{"compound": "reactant complex of the gas-phase abstraction Ru(cymene)(tmm) + CH3 → Ru(cyclo[C(CH(CH3)2)CHCHC(CH2)CHCH])(tmm) + CH4", "system": "doublet; cymene: p-cymene, tmm: trimethylenemethane", "method": "r2SCAN-D4//ωB97X-D3(BJ)", "remark": "not checked against measurements", "enthalpy at 298 K relative to the separated reactants [kJ/mol]": -2.9}
{"compound": "amorphous carbon-doped silicon oxide (SiCOH) with a methyl/Si molar ratio of unity (represented by Si₂₂C₂₂O₃₃H₆₆)", "system": "reaction Si-O + H2S → Si-SH + H-O of one molecule with one Si-O bond, at the transition state for one 1.64 Å bond selected for low TS energy, attacked Si coordinated to 3 O and 1 C, leaving O to 2 Si at 127° to that bond", "method": "r2SCAN+rVV10", "remark": "the glass is a bond-switching model", "distance from the attacked Si to the leaving O [Å]": 2.11, "distance from the attacked Si to the molecule's S [Å]": 2.35, "distance from the molecule's S to the transferred H [Å]": 2.11, "distance from the leaving O to the transferred H [Å]": 0.99}
{"compound": "a-InGaZnO₄ cooled at a rate of 3 × 10¹² K/s", "system": "O atom (neighbours In at 2.08 Å (which has 5 O), In at 2.10 Å (4 O), In at 2.17 Å (6 O); 2.85 Å from the defect) at an O vacancy (charge 0; the missing O was bonded to 1 In, 1 Ga and 2 Zn; nearest metals Ga at 1.7 Å, Zn at 1.7 Å, In at 2.6 Å, Zn at 2.8 Å and Ga at 3.7 Å)", "method": "LAK with a full core hole on r2SCAN geometries", "remark": "such values missed their lab check; a learned potential made the glass", "shift of the onset of the O K-edge absorption (relative to the same atom without the defect) [eV]": -1.11, "shift of the centroid of the O K-edge absorption (relative to the same atom without the defect) [eV]": 0.04}
{"compound": "elementary step HCHO* → HCO* + H* over Ru(0001) in the presence of 1.3 adsorbed PhEt molecules per nm²", "system": "1.59 nm² cell, PhEt: ethylbenzene", "method": "harmonic transition-state theory on RPBE//rev-vdW-DF2", "remark": "an adsorbed state may be short-lived", "log10 of the backward rate constant in s⁻¹ (300 °C, per site at unit coverages)": 7.6}